- a-Ga-Zn-O (cation ratio Ga:Zn = 2:1), O atom (bonded to 2 Ga and 1 Zn; to 2 Ga without the defect; 2.78 Å from the defect) at an O vacancy holding two H (charge 0; as two H on metals; the missing O was bonded to 2 Ga and 1 Zn; nearest metals Ga at 2.0 Å, Zn at 2.0 Å, Ga at 2.3 Å, Ga at 3.2 Å and Ga at 3.2 Å): r²SCAN (remark: such values missed their lab check; a learned potential made the glass) ¹⁷O NMR quadrupolar coupling parameter C_Q 5.45 MHz, asymmetry parameter η of the electric field gradient tensor 0.69
- a-In-Ga-O (cation ratio In:Ga = 1:1), O atom (bonded to 1 In and 2 Ga; to 2 In and 1 Ga without the defect; 3.98 Å from the defect) at interstitial H (charge -1; as a hydroxyl; nearest metals Ga at 2.4 Å, In at 2.7 Å, In at 2.8 Å, Ga at 3.0 Å and Ga at 3.1 Å): r²SCAN (remark: such values missed their lab check; a learned potential made the glass; it may ionize in a larger cell; metals trap two of the electrons, and in HSE06 such forms are almost never as stable as charge +1) ¹⁷O NMR quadrupolar coupling parameter C_Q 4.41 MHz, asymmetry parameter η of the electric field gradient tensor 0.56
- amorphous In-Ga-Zn oxide (In:Ga:Zn = 3:2:1), O atom (bonded to 4 In; 3.77 Å from the defect) at interstitial H (charge -1; as H on metal; nearest metals In at 1.8 Å, In at 2.2 Å, Ga at 3.0 Å, Zn at 3.6 Å and In at 3.7 Å): LAK on r2SCAN geometries (remark: such values missed their lab check; a learned potential made the glass; usually not the lowest form at this charge; includes a lasting rearrangement of the glass) ¹⁷O NMR quadrupolar coupling parameter C_Q -1.89 MHz
- a-In-Ga-O (cation ratio In:Ga = 3:1), O atom (bonded to 3 In and 1 Ga; 2.97 Å from the defect) at an O vacancy (charge +2; the missing O was bonded to 2 In and 1 Ga; nearest metals In at 2.3 Å, Ga at 2.3 Å, In at 2.4 Å, Ga at 3.2 Å and In at 3.4 Å): LAK on r2SCAN geometries (remark: such values missed their lab check; a learned potential made the glass; includes a lasting rearrangement of the glass) ¹⁷O NMR quadrupolar coupling parameter C_Q -2.78 MHz
- a-InGaZnO (In:Ga:Zn = 1:4:1), O atom (bonded to 2 Ga and 2 Zn; 2.55 Å from the defect) at interstitial H (charge +1; as a hydroxyl; nearest metals Ga at 2.3 Å, Ga at 2.4 Å, Zn at 2.5 Å, Zn at 2.6 Å and Ga at 3.1 Å): LAK on r2SCAN geometries (remark: such values missed their lab check; a learned potential made the glass) ¹⁷O NMR quadrupolar coupling parameter C_Q 1.60 MHz
- a-In-Ga-O (cation ratio In:Ga = 2:1), O atom (bonded to 4 In; 3.07 Å from the defect) at an O vacancy holding one H (charge -1; as H on metal; the missing O was bonded to 2 In and 1 Ga; nearest metals In at 1.6 Å, Ga at 1.8 Å, In at 2.2 Å, In at 3.5 Å and In at 3.5 Å): HSE06 on r2SCAN geometries (remark: such values missed their lab check; a learned potential made the glass; it may ionize in a larger cell; metals trap two of the electrons, and in HSE06 such forms are almost never as stable as charge +1) ¹⁷O NMR quadrupolar coupling parameter C_Q 2.92 MHz
- amorphous Ga-Zn oxide (Ga:Zn = 5:1), O atom (bonded to 3 Ga; 3.32 Å from the defect) at an O vacancy (charge 0; the missing O was bonded to 3 Ga; nearest metals Ga at 1.5 Å, Ga at 1.7 Å, Ga at 2.4 Å, Ga at 3.1 Å and Ga at 3.4 Å): r²SCAN (remark: such values missed their lab check; a learned potential made the glass) ¹⁷O NMR quadrupolar coupling parameter C_Q 6.73 MHz, asymmetry parameter η of the electric field gradient tensor 0.30
- a-InGaZnO (In:Ga:Zn = 3:1:1), O atom (bonded to 3 In and 1 Zn; 3.17 Å from the defect) at interstitial H (charge -1; as a hydroxyl; nearest metals Zn at 2.3 Å, In at 2.4 Å, In at 2.5 Å, In at 3.0 Å and In at 3.2 Å): HSE06 on r2SCAN geometries (remark: such values missed their lab check; a learned potential made the glass; it may ionize in a larger cell; metals trap two of the electrons, and in HSE06 such forms are almost never as stable as charge +1; the sign means little, as η is near 1) ¹⁷O NMR quadrupolar coupling parameter C_Q -2.21 MHz
- amorphous In-Ga-Zn oxide (In:Ga:Zn = 2:3:1), O atom (bonded to 2 In, 1 Ga and 1 Zn; 3.04 Å from the defect) at an O vacancy holding one H (charge -1; as H on metal; the missing O was bonded to 2 In, 1 Ga and 1 Zn; nearest metals In at 1.7 Å, Zn at 2.2 Å, Ga at 2.3 Å, In at 3.1 Å and Ga at 3.4 Å): r²SCAN (remark: such values missed their lab check; a learned potential made the glass; it may ionize in a larger cell; metals trap two of the electrons, and in HSE06 such forms are almost never as stable as charge +1) ¹⁷O NMR quadrupolar coupling parameter C_Q -2.90 MHz, asymmetry parameter η of the electric field gradient tensor 0.50
- a-In-Zn-O (cation ratio In:Zn = 1:2), O atom (bonded to 1 In and 2 Zn; to 1 In and 3 Zn without the defect; 1.68 Å from the defect) at interstitial H (charge -1; as a hydroxyl; nearest metals Zn at 2.2 Å, Zn at 2.4 Å, Zn at 2.5 Å, In at 2.7 Å and In at 2.7 Å): LAK on r2SCAN geometries (remark: such values missed their lab check; a learned potential made the glass; metals trap two of the electrons, and in HSE06 such forms are almost never as stable as charge +1; includes a lasting rearrangement of the glass) ¹⁷O NMR quadrupolar coupling parameter C_Q 3.13 MHz
- a-InGaZnO (In:Ga:Zn = 1:3:6), O atom (bonded to 1 Ga and 3 Zn; 3.34 Å from the defect) at an O vacancy (charge +2; the missing O was bonded to 1 Ga and 3 Zn; nearest metals Ga at 2.0 Å, Zn at 2.1 Å, Zn at 2.7 Å, Zn at 2.8 Å and Ga at 3.4 Å): r²SCAN (remark: such values missed their lab check; a learned potential made the glass) ¹⁷O NMR quadrupolar coupling parameter C_Q 2.39 MHz, asymmetry parameter η of the electric field gradient tensor 0.60
- a-InGaZnO (In:Ga:Zn = 1:1:2), O atom (bonded to 2 In and 1 Zn; 3.37 Å from the defect) at an O vacancy holding one H (charge +1; as H on metal; the missing O was bonded to 2 In and 2 Zn; nearest metals Zn at 1.7 Å, In at 2.2 Å, In at 2.5 Å, Zn at 2.7 Å and Ga at 3.2 Å): r²SCAN (remark: such values missed their lab check; a learned potential made the glass) ¹⁷O NMR quadrupolar coupling parameter C_Q 4.38 MHz, asymmetry parameter η of the electric field gradient tensor 0.75
- a-In-Zn-O (cation ratio In:Zn = 5:1), O atom (bonded to 2 In and 1 Zn; 2.81 Å from the defect) at an O vacancy (charge 0; the missing O was bonded to 3 In; nearest metals In at 1.8 Å, In at 1.9 Å, In at 2.2 Å, Zn at 3.4 Å and Zn at 3.5 Å): r²SCAN (remark: such values missed their lab check; a learned potential made the glass; it may ionize in a larger cell; includes a lasting rearrangement of the glass) ¹⁷O NMR quadrupolar coupling parameter C_Q 4.25 MHz, asymmetry parameter η of the electric field gradient tensor 0.39
- a-Ga-Zn-O (cation ratio Ga:Zn = 1:2), O atom (bonded to 4 Zn; 3.68 Å from the defect) at an O vacancy (charge +2; the missing O was bonded to 1 Ga and 3 Zn; nearest metals Ga at 1.8 Å, Zn at 2.2 Å, Zn at 2.3 Å, Zn at 2.3 Å and Zn at 3.1 Å): r²SCAN (remark: such values missed their lab check; a learned potential made the glass) ¹⁷O NMR quadrupolar coupling parameter C_Q -2.30 MHz, asymmetry parameter η of the electric field gradient tensor 0.81
- am-In₂O₃, O atom (bonded to 4 In; 2.60 Å from the defect) at an O vacancy with one H 3.8 Å away (charge -1; as H on metal; the missing O was bonded to 3 In; the metals nearest to the vacant site are In at 1.8 Å, In at 1.9 Å, In at 2.2 Å, In at 3.5 Å and In at 3.5 Å): r²SCAN (remark: such values missed their lab check; a learned potential made the glass; it may ionize in a larger cell; metals trap two of the electrons, and in HSE06 such forms are almost never as stable as charge +1) ¹⁷O NMR quadrupolar coupling parameter C_Q -3.51 MHz, asymmetry parameter η of the electric field gradient tensor 0.34
- a-In-Ga-O (cation ratio In:Ga = 1:5), O atom (bonded to 3 Ga; 3.26 Å from the defect) at interstitial H (charge -1; as H on metal; nearest metals Ga at 1.5 Å, In at 2.3 Å, Ga at 2.3 Å, Ga at 3.5 Å and Ga at 3.5 Å): LAK on r2SCAN geometries (remark: such values missed their lab check; a learned potential made the glass; usually not the lowest form at this charge; includes a lasting rearrangement of the glass) ¹⁷O NMR quadrupolar coupling parameter C_Q 5.46 MHz
- a-In-Zn-O (cation ratio In:Zn = 2:1), O atom (bonded to 3 In and 1 Zn; 2.69 Å from the defect) at an O vacancy with one H 2.8 Å away (charge -1; as H on metal; the missing O was bonded to 3 In; the metals nearest to the vacant site are In at 1.4 Å, Zn at 2.0 Å, Zn at 2.4 Å, In at 2.5 Å and Zn at 3.2 Å): LAK on r2SCAN geometries (remark: such values missed their lab check; a learned potential made the glass; the structure isn't a minimum in HSE06; it may ionize in a larger cell; metals trap two of the electrons, and in HSE06 such forms are almost never as stable as charge +1; the sign means little, as η is near 1) ¹⁷O NMR quadrupolar coupling parameter C_Q -2.75 MHz
- a-In-Zn-O (cation ratio In:Zn = 1:5), O atom (bonded to 4 Zn at 1.90 to 2.06 Å), defect-free, quenched sample 6: r2SCAN with semicore states (remark: such values missed their lab check; a learned potential made the glass) ¹⁷O NMR quadrupolar coupling parameter C_Q -2.62 MHz
- a-In-Ga-O (cation ratio In:Ga = 1:2), O atom (bonded to 1 In and 3 Ga; 3.00 Å from the defect) at interstitial H (charge +1; as a hydroxyl; nearest metals Ga at 2.4 Å, In at 2.8 Å, Ga at 2.8 Å, In at 3.0 Å and Ga at 3.1 Å): HSE06 on r2SCAN geometries (remark: such values missed their lab check; a learned potential made the glass) ¹⁷O NMR quadrupolar coupling parameter C_Q 3.26 MHz
- a-InGaZnO (In:Ga:Zn = 10:1:1), O atom (bonded to 3 In and 1 Zn; 3.61 Å from the defect) at interstitial H (charge +1; as a hydroxyl; nearest metals In at 2.6 Å, In at 2.6 Å, Zn at 2.7 Å, In at 2.8 Å and In at 3.3 Å): LAK on r2SCAN geometries (remark: such values missed their lab check; a learned potential made the glass) ¹⁷O NMR quadrupolar coupling parameter C_Q 3.79 MHz
- a-InGaZnO (In:Ga:Zn = 1:2:1), O atom (bonded to 1 In, 2 Ga and 1 Zn; 3.56 Å from the defect) at interstitial H (charge +1; as a hydroxyl; nearest metals Ga at 2.4 Å, Ga at 2.5 Å, In at 2.6 Å, Ga at 2.7 Å and In at 3.0 Å): r²SCAN (remark: such values missed their lab check; a learned potential made the glass) ¹⁷O NMR quadrupolar coupling parameter C_Q 1.69 MHz, asymmetry parameter η of the electric field gradient tensor 0.48
- a-Ga-Zn-O (cation ratio Ga:Zn = 1:1), O atom (bonded to 3 Ga; 2.75 Å from the defect) at interstitial H (charge -1; as H on metal; nearest metals Ga at 1.5 Å, Zn at 2.8 Å, Zn at 2.9 Å, Ga at 3.1 Å and Ga at 3.2 Å): HSE06 on r2SCAN geometries (remark: such values missed their lab check; a learned potential made the glass; usually not the lowest form at this charge) ¹⁷O NMR quadrupolar coupling parameter C_Q 6.19 MHz
- am-InGaZnO₄, O atom (bonded to 1 In, 1 Ga and 1 Zn; 2.68 Å from the defect) at interstitial H (charge +1; as a hydroxyl; nearest metals Ga at 2.5 Å, Ga at 2.5 Å, In at 2.8 Å, In at 2.8 Å and Ga at 3.2 Å): LAK on r2SCAN geometries (remark: such values missed their lab check; a learned potential made the glass; includes a lasting rearrangement of the glass; the sign means little, as η is near 1) ¹⁷O NMR quadrupolar coupling parameter C_Q -4.70 MHz
- a-In-Zn-O (cation ratio In:Zn = 1:1), O atom (bonded to 2 In and 2 Zn; 2.89 Å from the defect) at an O vacancy (charge 0; the missing O was bonded to 1 In and 2 Zn; nearest metals Zn at 1.4 Å, Zn at 1.7 Å, In at 1.9 Å, Zn at 3.4 Å and Zn at 3.5 Å): HSE06 on r2SCAN geometries (remark: such values missed their lab check; a learned potential made the glass; the sign means little, as η is near 1) ¹⁷O NMR quadrupolar coupling parameter C_Q 1.25 MHz